Simulation summary

ferroelectric lithium niobate, interstitial boron (B_i) by DD-RSH-CAM (remark: this charge state isn't settled) -> d_NN(B–O) at q = +3 1.35 Å, d_NN(B–O) at q = +2 1.35 Å, d_NN(B–O) at q = 0 1.43 Å